DFT results

clean ruthenium (0001) surface, reaction Ru(tmm)(CO)3 → C7H5O3Ru* + H* (by C-H scission; Ru(tmm)(CO)3 = tricarbonyl(trimethylenemethane)ruthenium) at a full inhibitor layer of isopropanol (bound by iPrOH → C3H7O* + ½ H2; 3.8 per nm²), surface cell area 1.57 nm²
functional: r2SCAN+rVV10
remark: not checked against measurements
transition-state energy (relative to the separated reactants): 0.26 eV
activation barrier (from the adsorbed state): 0.75 eV
shift of the transition-state energy by the inhibitor (inhibited less uninhibited surface, each at its best site): 3.89 eV
reaction energy (from the separated reactants to the adsorbed products): -0.55 eV

CH$_3$NC* + O* -> CH$_2$NC* + OH* on Co (0001)
functional: harmonic transition-state theory on optB88-vdW//rev-vdW-DF2
remark: the same calculation in rev-vdW-DF2 missed its lab check on barriers
log10 of the forward rate constant in s⁻¹ (200 °C, per site at unit coverages): -0.3
log10 of the forward rate constant in s⁻¹ (300 °C, per site at unit coverages): 1.7
log10 of the forward rate constant in s⁻¹ (400 °C, per site at unit coverages): 3.1
log10 of the backward rate constant in s⁻¹ (300 °C, per site at unit coverages): 8.7

HF adsorbed on Si(111), with one Cl on each top Si atom, coverage 0.87 per nm², intact
functional: r2SCAN+rVV10
remark: not checked against measurements
adsorption energy (negative if bound): -0.17 eV

reaction Mo(C6H6)2* → Mo(cyclo[CCHCHCHCHCH])(C6H6)* + H* on Mo(111)
functional: rev-vdW-DF2
remark: this method puts whole depositions too far uphill
reaction energy (each species adsorbed separately): -3.91 eV

bare NiSi(010), in the setting Pnma, whose b is the shortest axis, Cl atom (bonded to Mo) of intact adsorbed MoCl5, coverage 0.89 per nm²
functional: PBEsol ΔSCF on r2SCAN+rVV10 geometries
remark: its lab check passed, but had no case like this; the thin slab distorts; the surface is metastable, as it has a lower form; partly dissociated, with a bond stretched by over 18%; at best metastable, as a reacted form is lower; a charge-transfer final state, so the main line may lie higher
core-level Cl 2p3/2 binding energy (from the Fermi level, calibrated to one measured line): 197.65 eV

aqueous conversion of [TiF(OH)4]⁻ (trigonal bipyramidal, singlet) to [TiOF(OH)2]⁻ (tetrahedral, singlet), equation balanced using liquid H2O
functional: LC-ωPBE-D3(BJ)/SMD//B3LYP-D4 with no outer waters
remark: not checked against measurements
standard Gibbs energy change at 25 °C: -20.5 kJ/mol

bcc Mo(110) / bcc W(110) junction, the lowest in energy of 3 small samples, listed from the bottom up, strained by up to 0.3%, close-packed rows parallel, with about 25% of the atoms exchanged at random between the two interfacial planes
functional: r2SCAN
remark: this method missed its lab check; the mixing is imposed, and needn't be stable
work of adhesion (between the lower Mo and the upper W, including the energy of unmixing): 6.60 J/m²

single Ni atom on suspended single-layer 1T-PtS$_2$ with one V_S in the top face, at the highest point of the minimum-energy path through the sheet
functional: r2SCAN+rVV10
height above the sheet's mid-plane: 0.02 Å
Bader charge of Ni: 0.64 e
Hirshfeld moment of Ni: 0.98 μB
net spin moment: 2 μB
shortest Ni-S distance: 2.15 Å
shortest Ni-Pt distance: 2.42 Å

the gas-phase abstraction WOCl4 + SiH3 → WOCl3 + SiH3Cl
functional: ωB97X-D3(BJ)
W-Cl distance (reacting bond in the first reactant): 2.28 Å
W-Cl Mayer bond order (reacting bond in the first reactant): 1.10
Hirshfeld charge on the W in the first reactant: 0.69 e

gas-phase reaction Pb(OEt)4 → Pb(OEt)3 + OEt
functional: a collision-limit estimate on ωB97M-V//PBE0-D3(BJ)
remark: not checked against measurements
log10 of an upper bound on the high-pressure rate constant in s⁻¹ (200 °C): 0.0
log10 of an upper bound on the high-pressure rate constant in s⁻¹ (300 °C): 3.6
log10 of an upper bound on the high-pressure rate constant in s⁻¹ (400 °C): 6.2

amorphous oxide of In and Zn in the atomic ratio 5:1, O atom (bonded to 2 In and 1 Zn; to 3 In and 1 Zn without the defect; 3.23 Å from the defect) at interstitial H (charge +1; as a hydroxyl; nearest metals Zn at 2.2 Å, In at 2.5 Å, In at 2.5 Å, Zn at 2.7 Å and In at 2.8 Å)
functional: r2SCAN
remark: such values missed their lab check; a learned potential made the glass
quadrupole coupling C_Q of ¹⁷O: 4.63 MHz
field-gradient asymmetry η: 0.52

addition reaction MoO$_2$Br$_2$ + SiH$_4$ → Mo(SiH$_3$O)(OH)Br$_2$ in the gas phase
functional: ωB97M-V//ωB97X-D3(BJ)
remark: not checked against measurements
reaction enthalpy at 298 K: -100.4 kJ/mol
Gibbs energy of reaction at 100 °C and 1 bar: -58.7 kJ/mol
Gibbs energy of reaction at 200 °C and 1 bar: -46.8 kJ/mol
Gibbs energy of reaction at 300 °C and 1 bar: -34.9 kJ/mol
Gibbs energy of reaction at 400 °C and 1 bar: -23.1 kJ/mol

wurtzite Al$_{0.75}$Sc$_{0.25}$N containing 8.33 at.% yttrium relative to total cations, (0001) film, 0% biaxial strain, one Al$_{32}$Sc$_{12}$Y$_4$N$_{48}$ SQS
functional: r2SCAN+rVV10
volume per cation site: 23.50 Å³
c/a ratio: 1.532
mean internal parameter u: 0.3953
mean in-plane stress (positive if tensile): 0.0 GPa

polar orthorhombic (Pca21) Hf0.5Zr0.5O2 with In on 12.5% of the cation sites and Ta on 12.5% of the cation sites, stress-free, one quasi-random Hf12Zr12In4Ta4O64 cell
functional: r2SCAN+rVV10
mean Born effective charge of In: 3.68 e
mean Born effective charge of Hf: 5.26 e
mean Born effective charge of Zr: 5.35 e
mean Born effective charge of Ta: 6.25 e
mean Born effective charge of O: -2.61 e

InGaZnO$_4$ (amorphous, low density, 5.24 g/cm³), O atom (bonded to 1 In, 1 Ga and 1 Zn; 3.60 Å from the defect) at interstitial H (charge +1; as a hydroxyl; nearest metals Zn at 2.4 Å, In at 2.6 Å, In at 2.9 Å, In at 3.1 Å and Ga at 3.2 Å)
functional: HSE06 on r2SCAN geometries
remark: such values missed their lab check; a learned potential made the glass
quadrupole coupling C_Q of ¹⁷O: 5.15 MHz

beta-silicon nitride, O$_{i}$, neutral defects, 1 × 10²⁰ cm⁻³, directionally averaged
functional: PBEsol (partly with r2SCAN force constants) + T-matrix and Boltzmann transport
remark: the same calculation in r2SCAN missed its lab check; this method makes the pure crystal's conductivity far too high
lattice thermal conductivity at 300 K (free paths limited by boundaries to 20 nm): 19.1 W/(m K)
lattice thermal conductivity at 300 K (free paths limited by boundaries to 100 nm): 40.2 W/(m K)
lattice thermal conductivity at 300 K (free paths limited by boundaries to 1000 nm): 74.9 W/(m K)